formula; symmetry; case; functional; remark; result
ordered Mg0.125Zn0.875Se; F-43m; Ir at the Zn position, an ordered alloy, on the 4b site with 4 Se neighbours at a mean 2.47 Å; DFT (r2SCAN); the spin is unsure; "N_unpaired (q = +2) 1; N_unpaired (q = +1) 2; N_unpaired (q = 0) 3; N_unpaired (q = -1) 2; m_loc(Ir), q = +2, PAW-sphere projection 0.55 μB; m_loc(Ir), q = +1, PAW-sphere projection 1.15 μB"
ordered In0.25Al0.75P; P-43m; Nb at the In position, an ordered alloy; DFT (r2SCAN); the spin is unsure; "N_unpaired (q = +2) 0.0; N_unpaired (q = +1) 1; N_unpaired (q = 0) 2; m_loc(Nb), q = +1, PAW-sphere projection 0.71 μB; m_loc(Nb), q = 0, PAW-sphere projection 1.32 μB"
Ga3AlP4; P-43m; W on Ga's site, an ordered alloy; DFT (r2SCAN); the spin is unsure; "N_unpaired (q = +1) 2; N_unpaired (q = 0) 1; N_unpaired (q = -1) 0.0; m_loc(W), q = +1, PAW-sphere projection 1.49 μB; m_loc(W), q = 0, PAW-sphere projection 0.76 μB"
rock-salt PbSe; -; Sn at the Se position; r2SCAN+rVV10; "a lower state may be missing; the spin is unsure"; "N_unpaired (q = -1) 1; N_unpaired (q = -2) 0.0; m_loc(Sn), q = -1, PAW-sphere projection 0.16 μB"
ZnTe; F-43m; interstitial Cr; r2SCAN+rVV10; "a lower state may be missing; the guest may have taken a host atom's site"; "N_unpaired (q = -1) 5; m_loc(Cr), q = -1, PAW-sphere projection 3.60 μB"
ordered Mg0.25Zn0.75Se; P-43m; N at the Se position, an ordered alloy; DFT (r2SCAN); -; "N_unpaired (q = 0) 1; N_unpaired (q = -1) 0.0"
zinc-blende CdTe; F-43m; interstitial Pt; r2SCAN+rVV10; "the spin is unsure; a lower state may be missing"; "N_unpaired (q = +1) 1; N_unpaired (q = 0) 0.0; m_loc(Pt), q = +1, PAW-sphere projection 0.28 μB"
ordered In0.25Al0.75As; P-43m; F at the As position, an ordered alloy; DFT (r2SCAN); -; "N_unpaired (q = +2) 0.0; N_unpaired (q = 0) 0.0; N_unpaired (q = -1) 1; N_unpaired (q = -2) 0.0; m_loc(F), q = -1, PAW-sphere projection 0.02 μB"
ordered Mg0.5Zn0.5O; Pmc21; Na at the Mg position, an ordered alloy; DFT (r2SCAN); -; "N_unpaired (q = 0) 1; N_unpaired (q = -1) 0.0"